| formula | symmetry | system | method | calculated band gap [eV] |
|---|---|---|---|---|
| hexagonal AlFe$_{3}$Sc$_{2}$ (10$\bar{1}$0) surface | No. 194 | 4.3 Å thick | hybrid DFT (HSE06) | 0.00 |
| rhombohedral Pt$_{3}$Ba (11$\bar{2}$0) surface | No. 166 | 9.1 Å thick | DFT-PBEsol | 0.00 |
| rhombohedral LiN$_{3}$ (11$\bar{2}$0) surface | No. 166 | 6.5 Å thick | sX-LDA | 4.85 |
| trigonal Ni$_{2}$LaBaAs$_{2}$ (11$\bar{2}$0) surface | No. 164 | 4.1 Å thick | HSEsol | 0.00 |